{"compound": "Ca2Ru2Ga", "space_group": "Immm, no. 71", "method": "r²SCAN", "unscreened Drude ħω_p [eV]": 4.75, "minimum unscreened plasma energy over polarizations [eV]": 1.95, "position of the lowest plasmon resonance [eV]": 12.14, "opaque-surface solar absorptance α_sol [%]": 45, "luminous transmittance T_lum for a 10 nm thin film [%]": 28, "spectral width of the hyperbolic regime [eV]": 0.27}
{"compound": "Na4Cd3Se5", "space_group": "Pnma, no. 62", "method": "r²SCAN+rVV10", "heat of formation [eV atom⁻¹]": -1.03}
{"compound": "Sr6Ca2CuCo7O24", "space_group": "P1, no. 1", "method": "r²SCAN+U", "local magnetic moment on Cu [μB]": -0.57}
{"compound": "RhBi3", "space_group": "Im-3, no. 204", "method": "r²SCAN+rVV10", "reflectivity at 450 nm [%]": 61, "reflectivity at 550 nm [%]": 60, "reflectivity at 633 nm [%]": 63, "reflectivity at 650 nm [%]": 63}